DFT results

When Ag2MgGeSe4 (I-4) is calculated with r2SCAN+rVV10, the atomic volume is 25.4 Å3/atom. When the (10-10) NiAs-type titanium monoantimonide surface is calculated with r2SCAN, the surface energy per unit area is 1.11 J/m^2. When orthorhombic scandium gallium telluride (Sc5GaTe4) (Cmcm) is calculated with r2SCAN+rVV10, the ρ is 5.39 g/cm^3, the formation energy ΔEcp relative to the most competing phases is 94 meV per atom, the cohesive energy Ec is 4.56 eV/atom and the density of states at the Fermi energy is 0.58 per eV per atom. When the (101) orthorhombic ordered MgTe0.75S0.25 surface (Pmm2) is calculated with r2SCAN, the surface energy per unit area is 0.53 J/m^2.